At the DFT (PBE) level, ordered CrSe0.5Te0.5 (space group P4mm, tetragonal) shows a density of electronic states g(E) within roughly 0.2 eV on either side of the Fermi level of 0.795 states/eV per atom, a mean magnitude of the group velocity on the Fermi surface of 2.178 10⁵ m/s, a spin polarization near the Fermi level of 42.83 % and a maximum local spin moment of 0.282 μ_B.
According to r2SCAN meta-GGA, HfWO4(100) surface (space group Cmmm, orthorhombic) (6.8 Å film) has a density of electronic states g(E) within roughly 0.2 eV on either side of the Fermi level of 0.250 states/eV per atom.
At the DFT (PBE) level, BaSi(001) surface (space group Cmcm, orthorhombic) (10.4 Å film) shows a density of electronic states g(E) within roughly 0.2 eV on either side of the Fermi level of 0.711 states/eV per atom.
At the DFT-LDA level, the (001) surface of tetragonal LaC2 (space group I4/mmm) (9.8 Å film) shows a density of electronic states g(E) within roughly 0.2 eV on either side of the Fermi level of 0.372 states/eV per atom.
According to DFT (PBEsol), Fe2Mn(001) surface (space group I4/mmm, tetragonal) (10.6 Å film) (remark: doubtful) has a density of electronic states g(E) within roughly 0.2 eV on either side of the Fermi level of 1.173 states/eV per atom, a spin polarization near the Fermi level of -9.41 % and a maximum local spin moment of 2.088 μ_B.
According to DFT-LDA, PtPdSi2(010) surface (space group P2_1/m, monoclinic) (7.1 Å film) has a density of electronic states g(E) within roughly 0.2 eV on either side of the Fermi level of 0.367 states/eV per atom.
According to rev-vdW-DF2, Hf2Ta3(100) surface (space group C2/m, monoclinic) (20.7 Å film) has a density of electronic states g(E) within roughly 0.2 eV on either side of the Fermi level of 1.316 states/eV per atom.
At the PBE+D3(BJ) level, an isolated sheet of 2H-TaS2 (space group P6_3/mmc, hexagonal) (3 layers) shows a density of electronic states g(E) within roughly 0.2 eV on either side of the Fermi level of 0.740 states/eV per atom.
At the DFT (PBEsol) level, the (11-20) surface of CoNiSi4 (space group R-3m) (7.5 Å film) (remark: doubtful) shows a density of electronic states g(E) within roughly 0.2 eV on either side of the Fermi level of 0.404 states/eV per atom.
According to DFT (PBEsol), the (100) surface of α-ZrSi (space group Pnma) (13.9 Å film) has a density of electronic states g(E) within roughly 0.2 eV on either side of the Fermi level of 0.522 states/eV per atom.
At the r2SCAN meta-GGA level, the (010) surface of CoNiSi2 (space group Pmc21) (5.7 Å film) shows a density of electronic states g(E) within roughly 0.2 eV on either side of the Fermi level of 0.685 states/eV per atom.
According to DFT (PBEsol), TiGeSi(100) surface (space group C2/c, monoclinic) (10.6 Å film) has a density of electronic states g(E) within roughly 0.2 eV on either side of the Fermi level of 0.518 states/eV per atom.